Simulation summary

formula & symmetry & case & theory & remark & E_vac − EF [eV] \\
\hline
Sc2SeS & P63/mmc & (11-20) facet, 9.2 Å thick film & DFT-LDA & - & 3.36 \\
FePd2Cu & P4/mmm & (110) facet, 5.8 Å thick film & r²SCAN & - & 4.69 \\
SrPd2P4 & I4/mmm & (100) facet, 3.4 Å thick film & DFT-LDA & - & 4.92 \\
Ca2Au6Sb & P-3m1 & (10-10) facet, 5.5 Å thick film & GGA-PBEsol & - & 3.91 \\
LaPtInGa2 & P4/nmm & (100) facet, 8.8 Å thick film & OFR2 & - & 3.95 \\
Ta6Al7 & R-3m & (10-11) facet, 13.1 Å thick film & GGA-PBEsol & - & 4.05 \\
NbMoS2Se2 & C2/m & nanosheet, 2 monolayers & DFT-LDA & - & 6.04 \\
Pt3Pd & P63/mmc & (0001) facet, 9.3 Å thick film & TASK & - & 5.34 \\
Sc4WRu5 & P4/mmm & (101) surface, 12.3 Å film & OFR2 & - & 3.47 \\
MoPd2 & Cmcm & (110) surface, 8.3 Å film & r²SCAN & - & 4.11 \\
ScMnRuSi2 & I-4m2 & (100) facet, 5.8 Å thick film & HSEsol & - & 4.42 \\
YMn2GeSi & - & slab cut parallel to the (100) plane, ~8 Å thick, outermost Mn replaced by Fe & AM05 & - & 3.68 \\
TiTaNiAu & P4mm & (110) facet, 6.7 Å thick film & HSE & - & 4.48 \\
Ba3Sr2Ca & Cmmm & (100) surface, 6.6 Å film & r²SCAN+SOC & - & 2.34 \\
Pd4Cu5 & I4/mmm & (110) facet, 11.3 Å thick film & GGA-PBEsol & - & 4.93 \\
Mg2CuAl & P4mm & (110) facet, 8.5 Å thick film & WC & - & 3.92 \\
TiNbPdZn & P4mm & (110) surface, 5.9 Å film & r²SCAN+D3(BJ) & - & 4.04 \\
ScSb5Se6Te3 & - & P_{Te} (site 3 of 3) in a sheet, 1 in every 9 substituted & GGA-PBEsol & doubtful & 4.93 \\
YCu4P2 & P42/mnm & (001) surface, 9.4 Å film & r²SCAN & - & 3.95 \\
Sb5Se8 & F-43m & (001) facet, 17.5 Å thick film & rev-vdW-DF2 & doubtful: the cells may differ in a second way, such as a distortion that only some of them made, so their differences needn't come from the stated change & 4.86 \\
LaAg2Sn & P63/mmc & (10-10) surface, 12.4 Å film & r²SCAN & - & 3.14 \\
Zr2ZnIn & I4/mmm & (100) facet, 10.8 Å thick film & BEEF-vdW & - & 3.99 \\
YSc2Te4 & - & slab cut parallel to the (001) plane, thickness: approx. 13 Å, indexing: ordered cell, substitution: Se for outermost Te & GGA-PBEsol & - & 4.65 \\
TiPt8 & I4/mmm & (100) facet, 12.4 Å thick film & HSE & - & 5.25 \\
YZr4Ru5 & P4/mmm & (110) surface, 9.2 Å film & GGA-PBEsol & - & 4.14 \\
Ti3CuGa3 & C2/m & (100) facet, 9.8 Å thick film & GGA-PBEsol & - & 3.91 \\
TaVSi & Pnma & (001) surface, 3.9 Å film & SCAN+rVV10 & - & 4.61 \\
Sr2PdAg & Fm-3m & (110) facet, 7.9 Å thick film & GGA-PBEsol & - & 2.72 \\
SrAuGa2Sn & Imm2 & (100) facet, 6.5 Å thick film & mBEEF & - & 4.01 \\
ZrTiSn & - & slab cut parallel to the (001) plane, thickness: approx. 8 Å, indexing: ordered cell, substitution: Si for outermost Sn & DFT-LDA & - & 3.78 \\
Ta2CoSi2 & C2/m & (100) facet, 4.2 Å thick film & HSE & - & 4.40 \\
Sc2HfCu & P4/mmm & (110) facet, 6.7 Å thick film & r²SCAN & - & 3.30 \\